{"compound": "amorphous InGaZnO4 with a low mass density of 4.75 g cm⁻³", "system": "Zn atom (bonded to 3 O; 2.54 Å from the defect) at interstitial H (charge -1; as a hydroxyl; nearest metals Zn at 2.4 Å, In at 2.5 Å, Zn at 2.5 Å, Zn at 2.9 Å and Ga at 3.1 Å)", "method": "LAK on r2SCAN geometries", "remark": "such values missed their lab check; a learned potential made the glass; metals trap two of the electrons, and in HSE06 such forms are almost never as stable as charge +1", "⁶⁷Zn quadrupole coupling C_Q (eQV_zz/h) [MHz]": -49.2}